Simulation summary

Calculations on MnNNi₂Pt in P4/mmm with LDA yield an average volume per atom of 10.6 Å³/atom.
With PET-OMat-S (machine-learned potential), we obtain for CoMnP₂Sr in I4̄m2 an average volume per atom of 16.9 Å³/atom.
Calculations on CFLaN₂ in Cmcm with vdW-DF-C09 yield an average volume per atom of 13.0 Å³/atom.
With PBEsol+D3, we obtain for rubidium hydrosulfide (RbHS) in P2₁/m an average volume per atom of 24.3 Å³/atom.